According to PBEsol, the (010) face of ZrPt6Zn5 (#65) (6.0 Å film) has a γ_surf of 1.82 J/m^2. According to PET-MAD-S 1.6 (machine-learned potential), RbK2Bi (#187) has a lowest q = 0 optical phonon frequency ν_opt (minus sign if imaginary) of 29.91 1/cm. According to r2SCAN, the (100) surface of Zr6PdIn (I4/mmm) (4.4 Å film) has an average nearest-neighbor distance ⟨d_NN⟩ of 2.859 Å, a height difference between the highest and lowest nuclei in the film of 3.284 Å and a closest atom–atom distance of 2.679 Å. At the HISS level, the (010) face of RbGeF2Cl (#11) (12.0 Å film) shows an EA of 1.80 eV.